First-principles data

Si vacancy with added 2 H near the interface of HfO2/SiO2 on Si(001), depth 3.0 Å in the Si, upper (001) face against SiO2, interface 1
functional: HSE
remark: one site in one model; a nearby site is lower; a lower state of another sort isn't counted; not checked against measurements
−ΔE for the capture of 2 free H atoms, with q = +1 before and after capture: 6.20 eV
−ΔE for the capture of 2 free H atoms, with q = 0 before and after capture: 6.35 eV
−ΔE for the capture of 2 free H atoms, with q = -1 before and after capture: 6.02 eV
Eb(2 H), free-atom reference, positive if bound, EF at EV(Si): 6.25 eV
energy released on binding 2 free H atoms, EF at mid-gap of Si: 6.35 eV

V_O–2H complex near the interface of a-Al2O3 on a-SiO2, 0.5 Å into the a-SiO2 from interface 1
functional: HSE
remark: one site in one model; a lower state of another sort isn't counted; includes a wider rearrangement of the stack; not checked against measurements
−ΔE for the capture of 2 free H atoms, with q = +2 before and after capture: 6.40 eV

O vacancy decorated with 2 H atoms near the (001) interface of monoclinic HfO2 on amorphous SiO2, 6.2 Å into the a-SiO2 from interface 1
functional: HSE
remark: one site in one model; includes a wider rearrangement of the stack; its depth differs with its charge; not checked against measurements
−ΔE for the capture of 2 free H atoms, with q = +2 before and after capture: 1.88 eV